Simulation summary

Calculations on w-Al0.75Sc0.25N with Ca at 6.25% of the metal sites and charge-balancing vacancies at 2.08% of the N sites (cell relaxed to zero stress, single Al33Sc12Ca3N47 SQS, all units switched together via the layered hexagonal phase) with DFT-r2SCAN (remark: not checked against measurements) yield a switching barrier of 96.1 meV per formula unit, an energy of the reversed state relative to the start, with the dopants left in place of 14.9 meV per formula unit and a spontaneous polarization (half the charge switched along c) of 102.4 μC/cm².

With HSE06 on r²SCAN+rVV10 geometries, we obtain for polar orthorhombic (Pca21) HfO2 with Al on 6.25% of the cation sites and F on 3.12% of the anion sites (stress-free, one quasi-random Hf30Al2O62F2 cell, uniform polarization reversal through the tetragonal structure) (remark: not checked against measurements; the tetragonal structure is distorted) a switching barrier of 65.8 meV per formula unit.

Calculations on orthorhombic Pca2_1 Hf0.5Zr0.5O2 with Al and Y on 3.12% and 3.12% of the cation sites and compensating V_O on 1.56% of the O sites (zero stress, single Hf15Zr15AlYO63 SQS cell, homogeneous polarization switching with polar and spacer layers interchanged) with DFT-r2SCAN (remark: not checked against measurements; another path to the same state is lower) yield a switching barrier of 65.5 meV per formula unit.

With HSE06 on r²SCAN+rVV10 geometries, we obtain for Pca2₁ ZrO2 with Gd on 6.25% and Nb on 6.25% of the cation sites (stress-free, one Zr28Gd2Nb2O64 SQS, homogeneous ferroelectric reversal, oxygen shifting across the cation planes via the Pbcm phase) (remark: not checked against measurements) a switching barrier of 152.3 meV per formula unit.

With HSE06 on r²SCAN+rVV10 geometries, we obtain for Mg-substituted polar orthorhombic ZrO2 with Mg on 3.12% of cation sites and 1.56% of the O sites vacant to compensate it ((001)-oriented film at 0% biaxial strain, single Zr31MgO63 special quasirandom structure, lowest unconstrained polarization-switching path found for 32 formula units) (remark: not checked against measurements; the path passes a structure below both polar states) a switching barrier of 33.1 meV per formula unit.

Calculations on Sc-substituted polar orthorhombic Hf0.5Zr0.5O2 with Sc on 6.25% of cation sites and 1.56% of the O sites vacant to compensate it ((001) thin film, in-plane biaxial strain +2%, one Hf15Zr15Sc2O63 quasirandom supercell, homogeneous ferroelectric switching along the Pbcm path in which O²⁻ penetrates the cation planes) with DFT-PBEsol (remark: not checked against measurements) yield a switching barrier of 153.6 meV per formula unit, an energy of the reversed state relative to the start, with the dopants left in place of 2.6 meV per formula unit and a spontaneous polarization (half the charge switched along c) of 68.9 μC/cm².

With DFT-r2SCAN, we obtain for HfO2 (Pca2₁) ((101) epitaxial film, +2% biaxial strain, polarization reversal of 32 formula units along the lowest path found without constraints) (remark: not checked against measurements) a switching barrier of 54.7 meV per formula unit.

With DFT-r2SCAN, we obtain for polar orthorhombic (Pca21) Hf0.5Zr0.5O2 with W on 6.25% of the cation sites and compensating vacancies on 3.12% of the cation sites (stress-free, one quasi-random Zr15Hf14W2O64 cell, uniform polarization reversal through the tetragonal structure) (remark: not checked against measurements; the tetragonal structure is distorted) a switching barrier of 46.6 meV per formula unit, an energy of the reversed state relative to the start, with the dopants left in place of 2.8 meV per formula unit and a spontaneous polarization (half the charge switched along c) of 51.4 μC/cm².

Calculations on Ba-substituted polar orthorhombic HfO2 with Ba on 3.12% of cation sites and 1.56% of the O sites vacant to compensate it ((001) film with ε_xx = ε_yy = 0% in the film plane, one Hf31BaO63 SQS supercell, all polar units switched together via the tetragonal phase) with DFT-PBEsol (remark: not checked against measurements; the tetragonal structure is distorted) yield a switching barrier of 69.9 meV per formula unit, an energy of the reversed state relative to the start, with the dopants left in place of 46.5 meV per formula unit and a spontaneous polarization (half the charge switched along c) of 48.9 μC/cm².

Calculations on wurtzite AlN with Sc on 27.1% of the cation sites (stress-free, one quasi-random Al35Sc13N48 cell, uniform polarization reversal through the layered hexagonal structure) with DFT-PBEsol (remark: not checked against measurements) yield a switching barrier of 76.3 meV per formula unit and an energy of the reversed state relative to the start, with the dopants left in place of 2.6 meV per formula unit.

Calculations on Ce-doped polar orthorhombic ZrO2 (Pca2₁) with Ce on 25% of cation sites (stress-free, one Zr24Ce8O64 SQS, most favourable unconstrained ferroelectric reversal path identified in a cell of 32 f.u.) with DFT-PBEsol (remark: not checked against measurements; the polar phase is strongly distorted; its saddle is one of uniform reversal) yield a switching barrier of 0.3 meV per formula unit.

With r²SCAN+rVV10, we obtain for Y-substituted polar orthorhombic Hf0.5Zr0.5O2 with Y on 6.25% of cation sites and 1.56% of the O sites vacant to compensate it ((111) thin film, in-plane biaxial strain -1%, one Hf15Zr15Y2O63 quasirandom supercell, homogeneous ferroelectric switching along the Pbcm path in which O²⁻ penetrates the cation planes) (remark: not checked against measurements) a switching barrier of 141.9 meV per formula unit, an energy of the reversed state relative to the start, with the dopants left in place of 6.5 meV per formula unit, a spontaneous polarization (half the charge switched along c) of 65.8 μC/cm² and a spontaneous polarization (normal to the film) of 38.7 μC/cm².

With DFT-PBEsol, we obtain for Nb-doped polar orthorhombic (Pca2_1) ZrO2 with Nb on 12.5% of the cation sites and compensating vacancies on 3.12% of the cation sites (zero stress, single Zr27Nb4O64 SQS cell, homogeneous polarization switching with polar and spacer layers interchanged) (remark: not checked against measurements) a switching barrier of 43.5 meV per formula unit, an energy of the reversed state relative to the start, with the dopants left in place of 9.5 meV per formula unit and a spontaneous polarization (half the charge switched along c) of 56.9 μC/cm².

With DFT-r2SCAN, we obtain for Ce-doped polar orthorhombic HfO2 (Pca2₁) with Ce on 6.25% of cation sites ((001) film with ε_xx = ε_yy = -2% in the film plane, one Hf30Ce2O64 SQS supercell, all polar units switched together via the tetragonal phase) (remark: not checked against measurements) a switching barrier of 75.8 meV per formula unit, an energy of the reversed state relative to the start, with the dopants left in place of 3.3 meV per formula unit and a spontaneous polarization (half the charge switched along c) of 55.8 μC/cm².

With DFT-r2SCAN, we obtain for polar orthorhombic (Pca21) HfO2 with Y on 6.25% of the cation sites, Ti on 3.12% of the cation sites and compensating vacancies on 1.56% of the O sites (stress-free, one quasi-random Hf29Y2TiO63 cell, uniform polarization reversal with oxygen crossing the cation planes, through Pbcm) (remark: not checked against measurements) a switching barrier of 165.2 meV per formula unit, an energy of the reversed state relative to the start, with the dopants left in place of 6.3 meV per formula unit and a spontaneous polarization (half the charge switched along c) of 69.2 μC/cm².

Calculations on wz-Al0.67Sc0.33N with a cation-site Ga concentration of 8.33% (cell relaxed to zero stress, single Al28Sc16Ga4N48 SQS, all units switched together via the layered hexagonal phase) with DFT (LDA) (remark: not checked against measurements) yield a switching barrier of 61.7 meV per formula unit and an energy of the reversed state relative to the start, with the dopants left in place of 2.2 meV per formula unit.

Calculations on Ti-doped polar orthorhombic ZrO2 (Pca2₁) with Ti on 6.25% of cation sites ((111)-oriented film at 0% biaxial strain, single Zr30Ti2O64 special quasirandom structure, lowest unconstrained polarization-switching path found for 32 formula units) with DFT (LDA) (remark: not checked against measurements) yield a switching barrier of 32.3 meV per formula unit.

With DFT (LDA), we obtain for wz-GaN with a cation-site Er concentration of 4.17% (cell relaxed to zero stress, single Ga46Er2N48 SQS, all units switched together via the layered hexagonal phase) (remark: not checked against measurements) a switching barrier of 448.9 meV per formula unit, an energy of the reversed state relative to the start, with the dopants left in place of 0.0 meV per formula unit and a spontaneous polarization (half the charge switched along c) of 133.8 μC/cm².

Calculations on Pca2₁ ZrO2 with Y on 6.25% and Ta on 6.25% of the cation sites (stress-free, one Zr28Y2Ta2O64 SQS, homogeneous ferroelectric reversal, oxygen shifting across the cation planes via the Pbcm phase) with r²SCAN+rVV10 (remark: not checked against measurements) yield a switching barrier of 126.5 meV per formula unit, an energy of the reversed state relative to the start, with the dopants left in place of -0.2 meV per formula unit and a spontaneous polarization (half the charge switched along c) of 66.8 μC/cm².

With DFT-PBEsol, we obtain for wz-AlN with a cation-site Y concentration of 16.7% ((0001) layer under equibiaxial strain of -2%, one Al40Y8N48 special quasi-random cell, domain-wall-free polarity inversion through the h-BN-like layered structure) (remark: not checked against measurements) a switching barrier of 494.2 meV per formula unit and an energy of the reversed state relative to the start, with the dopants left in place of 6.5 meV per formula unit.

Calculations on Pca2₁ Hf0.5Zr0.5O2 with Al on 6.25% and Ta on 6.25% of the cation sites (fully relaxed, one Hf14Zr14Al2Ta2O64 SQS, uniform switching through the tetragonal P4_2/nmc structure) with DFT-PBEsol (remark: not checked against measurements; the tetragonal structure is distorted) yield a switching barrier of 44.6 meV per formula unit, an energy of the reversed state relative to the start, with the dopants left in place of 3.3 meV per formula unit and a spontaneous polarization (half the charge switched along c) of 49.5 μC/cm².

Calculations on Pca2₁ HfO2 with La on 3.12% and Nb on 3.12% of the cation sites (stress-free, one Hf30LaNbO64 SQS, most favourable unconstrained ferroelectric reversal path identified in a cell of 32 f.u.) with DFT-r2SCAN (remark: not checked against measurements) yield a switching barrier of 62.5 meV per formula unit.

With HSE06 on r²SCAN+rVV10 geometries, we obtain for polar orthorhombic (Pca21) ZrO2 with Bi on 18.8% of the cation sites and compensating vacancies on 4.69% of the O sites (stress-free, one quasi-random Zr26Bi6O61 cell, uniform polarization reversal with oxygen crossing the cation planes, through Pbcm) (remark: not checked against measurements; a more distorted form of the stress-free polar phase is lower) a switching barrier of 179.4 meV per formula unit.

Calculations on wz-GaN with a cation-site Gd concentration of 16.7% ((0001) layer under equibiaxial strain of +1%, one Ga40Gd8N48 special quasi-random cell, domain-wall-free polarity inversion through the h-BN-like layered structure) with DFT-r2SCAN (remark: not checked against measurements) yield a switching barrier of 412.6 meV per formula unit and an energy of the reversed state relative to the start, with the dopants left in place of 3.2 meV per formula unit.

Calculations on wz-GaN with a cation-site La concentration of 16.7% ((0001)-oriented film at -3% biaxial strain, single Ga40La8N48 special quasirandom structure, lowest unconstrained polarization-switching path found for 48 formula units) with r²SCAN+rVV10 (remark: not checked against measurements) yield a switching barrier of 74.1 meV per formula unit.

With DFT-PBEsol, we obtain for Te-doped polar orthorhombic ZrO2 (Pca2₁) with Te on 3.12% of cation sites (stress-free, one Zr31TeO64 SQS, homogeneous ferroelectric reversal, oxygen shifting across the cation planes via the Pbcm phase) (remark: not checked against measurements) a switching barrier of 140.3 meV per formula unit, an energy of the reversed state relative to the start, with the dopants left in place of 0.0 meV per formula unit and a spontaneous polarization (half the charge switched along c) of 67.8 μC/cm².

Calculations on Pca2₁ ZrO2 with Y on 6.25% and Nb on 6.25% of the cation sites ((001) thin film, in-plane biaxial strain 0%, one Zr28Y2Nb2O64 quasirandom supercell, homogeneous ferroelectric switching along the Pbcm path in which O²⁻ penetrates the cation planes) with HSE06 on r²SCAN+rVV10 geometries (remark: not checked against measurements) yield a switching barrier of 159.3 meV per formula unit.

With DFT-r2SCAN, we obtain for wz-Al0.83Sc0.17N with a cation-site Lu concentration of 8.33% (stress-free, one Al36Sc8Lu4N48 SQS, most favourable unconstrained ferroelectric reversal path identified in a cell of 48 f.u.) (remark: not checked against measurements) a switching barrier of 64.1 meV per formula unit.

With HSE06 on r²SCAN+rVV10 geometries, we obtain for polar orthorhombic (Pca21) Hf0.5Zr0.5O2 ((111) film at -1% biaxial strain, one quasi-random Hf16Zr16O64 cell, uniform polarization reversal with oxygen crossing the cation planes, through Pbcm) (remark: not checked against measurements) a switching barrier of 174.3 meV per formula unit.

Calculations on wz-Al0.67Sc0.33N with a cation-site In concentration of 2.08% (cell relaxed to zero stress, single Al31Sc16InN48 SQS, all units switched together via the layered hexagonal phase) with r²SCAN+rVV10 (remark: not checked against measurements) yield a switching barrier of 85.8 meV per formula unit, an energy of the reversed state relative to the start, with the dopants left in place of 5.4 meV per formula unit and a spontaneous polarization (half the charge switched along c) of 110.7 μC/cm².

With HSE06 on r²SCAN+rVV10 geometries, we obtain for Mg-substituted polar orthorhombic Hf0.5Zr0.5O2 with Mg on 3.12% of cation sites and 1.56% of the O sites vacant to compensate it ((001)-oriented film at -3% epitaxial strain, biaxial, one Zr16Hf15MgO63 special quasirandom structure, uniform switching in which polar layers become spacers and vice versa) (remark: not checked against measurements) a switching barrier of 62.1 meV per formula unit.

Calculations on wurtzite AlN with Lu on 16.7% of the cation sites ((0001) film at +3% biaxial strain, one quasi-random Al40Lu8N48 cell, lowest unconstrained path found for polarization reversal in 48 formula units) with DFT (LDA) (remark: not checked against measurements) yield a switching barrier of 60.9 meV per formula unit.